Calculated properties

According to rev-vdW-DF2//r2SCAN+rVV10, the reaction Mn(PMe3)2* + 2 Cl* → Mn vacancy + MnCl2(PMe3)2(g) at a top Mn atom (originally bonded to 5 Cl) on MnCl2(10-14) slab (surface unit cell of 1.58 nm²) (remark: not checked against measurements; a state may be metastable) has a desorption energy of the etch product of 2.04 eV.

At the r2SCAN-D4//ωB97X-D3(BJ) level, the product complex of the gas-phase abstraction TaCl5 + SiCl3 → TaCl4 + SiCl4 (doublet) (remark: not checked against measurements; strong spin-orbit coupling is left out) shows an enthalpy at 298 K relative to the separated reactants of -57.5 kJ/mol.